crystal & symmetry & system & method & remark & γ$_{surf}$ [J/m2] \\
\hline
MgZn7Co16S32 & P-43m & (100) surface, no spin & r2SCAN & - & 0.96 \\
rhombohedral NaTi(CN$_{2}$)$_{2}$ & R-3m & (10-11) slab & r2SCAN & - & 0.54 \\
monoclinic Nd$_{2}$NiPtO$_{6}$ & P2$_{1}$/c & (100) slab & r2SCAN & - & 1.68 \\
monoclinic PdTe$_{2}$O$_{5}$ & C2/c & (11-2) slab & r²SCAN+rVV10 & - & 0.42 \\
spinel MgAl$_{2}$Se$_{4}$ & - & (110) slab & r²SCAN+rVV10 & may be polar & 0.71 \\
cubic Hf$_{4}$Os$_{3}$Au & Im-3m & (211) slab & r2SCAN & - & 2.31 \\
cubic LiBeGe$_{14}$Bi & F-43m & (211) slab & r2SCAN & - & 0.92 \\
hexagonal Co$_{6}$GaGe & P-6m2 & (0001) slab & r2SCAN & - & 1.39 \\
AlW3N5 & Pmn21 & (011) surface & r2SCAN & - & 2.58 \\
NaSrP & Pnma & (210) surface & r2SCAN & - & 0.64 \\
AgAsS & Pnma & (010) surface & r²SCAN+rVV10 & - & 0.53 \\
triclinic Y$_{2}$Zr$_{2}$O$_{7}$ (yttrium zirconate) & P1 & (01-1) slab & r2SCAN & - & 1.03 \\
trigonal MnAl$_{9}$Si$_{2}$ & P-3m1 & (01-13) slab & r2SCAN & - & 0.95 \\
cubic NiGaAl & F-43m & (331) slab, spin-unpolarized & r2SCAN & - & 1.54 \\
rhombohedral KNbSe$_{2}$ & R3m & (0001) slab & r²SCAN+rVV10 & may be polar & 0.64 \\
orthorhombic CeMnFeB$_{6}$ & Imm2 & (130) slab & r2SCAN & - & 2.34 \\
monoclinic Bi$_{2}$Mg$_{10}$Te$_{7}$ & P2$_{1}$ & (001) slab & r²SCAN+rVV10 & - & 0.43 \\
CuRhS2 & P3m1 & (11-20) surface & r2SCAN & perhaps lowered by a distortion & 0.77 \\
tetragonal SmMoRuSi$_{2}$ & I-4m2 & (103) slab & PBEsol & - & 1.82 \\
tetragonal Hf$_{2}$Ni$_{9}$Ge & P4/mmm & (112) slab, spin-unpolarized & PBEsol & - & 2.43 \\
MoSi & P213 & (211) surface & r2SCAN & - & 2.47 \\
Ag3CuTeS & P21/m & (001) surface & r²SCAN+rVV10 & - & 0.43 \\
rhombohedral Hf$_{11}$N$_{12}$ & R-3m & (01-12) slab & r2SCAN & - & 2.29 \\
Cr2Ru3Al & P-3m1 & (01-14) surface & r2SCAN & - & 2.70 \\